Simulation summary

1. additional Cl atom in a-Ta₂N, in one cell, at the highest saddle of the easiest endless path, with nearby atoms Ta 2.37, Ta 2.37, Ta 2.37, Ta 2.38, Ta 2.63, Ta 2.78 Å away, without zero-point energy: r2SCAN meta-GGA (remark: not checked against measurements; a cell of the glass isn't fully settled; for H in metallic glasses such barriers are mostly above the measured ones; a learned potential made the glass) Ea,perm (per atom, vs. Cl₂ gas) 2.85 eV, diffusion activation energy ED 3.64 eV
2. α-quartz SiO₂(0001) with a silanol number of 9.7 OH/nm² (all geminal), etch step (*O)2SiF2 + COF2(g) → (*O)SiF3 + *OCOF (COF2 breaking the Si-O back bond), 1.44 nm² surface cell: r²SCAN+rVV10 Si–F distance of the newly created bond at the product geometry 1.56 angstrom, O–C distance of the newly created bond at the product geometry 1.32 angstrom